Computed values

Crystal, Space group, Case, Functional, Remark, Result
Cl4Fr2I2Mn, I4/mmm, "(001)-plane biaxial strain: +1%, cell clamped out of plane", DFT (PBEsol), without LO-TO splitting, top zone-centre optical mode 338 cm⁻¹
AlAs4GaInY, Pm, -, DFT (PBEsol), doubtful, ε∞ (isotropic average) 12.09; directionally averaged long-wavelength refractive index 3.478
Mg2ZnC3N6, C2/m, at 4 GPa, HSEsol, -, computed Eg 4.32 eV
AgCd2AlTe4 (silver cadmium aluminum telluride), I-42m, -, r2SCAN meta-GGA, -, a-axis lattice constant 6.468 Å; c lattice constant 12.60 Å; calculated density 5.481 g/cm³; nearest-neighbor distance averaged over all atoms 2.707 Å; min. Te–1NN distance 2.636 Å; longest Te–neighbour distance in the first coordination sphere 2.834 Å
Ba4FN3, Pm-3m, -, r2SCAN-L, -, E_f -1.01 eV/atom
LiO4PZn, I-4, -, HSE06+BSE, -, exciton binding energy (lowest direct state) 1.387 eV; lowest bright exciton energy 5.769 eV; 589 nm refractive index with excitonic contributions included 1.651
SrCaO2, R-3m, -4.5% biaxial strain in the (11-20) plane, r2SCAN meta-GGA, -, cell volume per atom 14.6 Å³/atom
CaMgAgLa intermetallic, F-43m, -, r2SCAN meta-GGA, -, D(E) averaged from about 0.2 eV below to about 0.2 eV above EF 0.747 states/eV per atom; mean Fermi speed 3.710 10⁵ m/s; modulus of rigidity (Hill average) 18.09 GPa; Young's modulus (Voigt–Reuss–Hill average) 46.85 GPa; c11 55.37 GPa; c12 29.43 GPa
Ge4Pb3Si, Pmm2, -, r2SCAN+rVV10, doubtful: it includes the strain energy of another functional's geometry, E_f 0.24 eV/atom
La3AgAl3Ge2 (lanthanum silver aluminum germanide), P-62m, -, HSE06 hybrid DFT, -, E_f -0.67 eV/atom
Ti3Te (titanium telluride), P6_3/mmc, -, DFT-LDA, -, D(E) averaged from about 0.2 eV below to about 0.2 eV above EF 1.294 states/eV per atom; energy per atom referenced to the Pm-3n structure 87.52 meV atom⁻¹
Ag2HgSnTe4 (silver mercury tin telluride), I-42m, -, PET-OMAD-S (machine-learned potential), -, bulk modulus B 41 GPa
In2GaAl2N5, R3m, -, r2SCAN meta-GGA, without LO-TO splitting, top zone-centre optical mode 836 cm⁻¹
CN3Ti2W2, Pmm2, -, PET-OMAD-S (machine-learned potential), without LO-TO splitting, top zone-centre optical mode 604 cm⁻¹
Ca2Cu2AsBi, Amm2, -, r2SCAN meta-GGA, -, computed Eg 0.00 eV
AsGaS4, I-4, -, r2SCAN meta-GGA, -, softest optical mode frequency at q = 0 (negative if unstable) 92.26 cm⁻¹; ε∞ (isotropic average) 5.397; directionally averaged long-wavelength refractive index 2.323; double refraction (ne − no) 0.061
Mo3Se4Te4W, P3m1, shear strain of +3.38% between the [1-100] and [11-20] directions, rVV10, -, softest optical mode frequency at q = 0 (negative if unstable) 14.65 cm⁻¹
GaInPSb, R3m, -, r2SCAN meta-GGA, without LO-TO splitting, top zone-centre optical mode 319 cm⁻¹
Zr4TiAg intermetallic, P4/mmm, -, r2SCAN meta-GGA, -, "D(E) averaged from about 0.2 eV below to about 0.2 eV above EF 1.147 states/eV per atom; directionally averaged bare plasma frequency 3.549 eV; in-plane Drude plasma frequency 4.061 eV; intraband plasma frequency ωp (E ∥ c) 2.188 eV; product of resistivity and electron mean free path, averaged over directions 12.64 10⁻¹⁶ Ω m²; basal-plane resistivity scaling figure of merit (ρ0λ) 9.613 10⁻¹⁶ Ω m²"
Li3PSe4, P-43m, -, MVS, -, average electron effective mass 0.75 mₑ
PdPtB2, I-4m2, at 4.5 GPa, r2SCAN-L, -, D(E) averaged from about 0.2 eV below to about 0.2 eV above EF 0.183 states/eV per atom; mean Fermi speed 5.601 10⁵ m/s
SrRuZn intermetallic, P-6m2, -, PET-OMat-S (machine-learned potential), -, cell volume per atom 23.5 Å³/atom
RbYS2 (rubidium yttrium sulfide), P-3m1, -, HSE06 hybrid DFT, -, computed Eg^dir 3.809 eV
CsBeBr3 (cesium beryllium bromide), C2/m, -, PET-OMat-S (machine-learned potential), -, Debye temperature derived from elastic moduli 94.88 K
AgIn3Sb2Te2, P-4m2, +3% biaxial strain in the (001) plane, PET-OMAD-S+D3(BJ) (machine-learned potential), without LO-TO splitting, top zone-centre optical mode 182 cm⁻¹
MgLaCu2 intermetallic, P6_3/mmc, -, SG4, -, cell volume per atom 20.0 Å³/atom
TiMo3S6Te2, P3m1, -, BEEF-vdW, -, E_f -0.76 eV/atom
ScInS2 (scandium indium sulfide), P6_3/mmc, -, N12, -, c13 27.03 GPa; c33 114.8 GPa; c44 24.15 GPa; νH 0.252; vL (polycrystal) 4.606 km/s; transverse elastic wave velocity in the polycrystal 2.653 km/s
SrZn2InSi (strontium zinc indium silicide), C2, -, HSE06 hybrid DFT, -, cell volume per atom 21.7 Å³/atom
LaLuInF7, Amm2, -, SevenNet-0 (machine-learned potential), -, E_f -3.60 eV/atom
CoNi2Ru, I4/mmm, -, SevenNet-0 (machine-learned potential), -, transverse elastic wave velocity in the polycrystal 2.495 km/s; Debye temperature derived from elastic moduli 369.6 K
S4Se2Sn2Zr, P3m1, -, PET-OMat-S+D3(BJ) (machine-learned potential), without LO-TO splitting, top zone-centre optical mode 346 cm⁻¹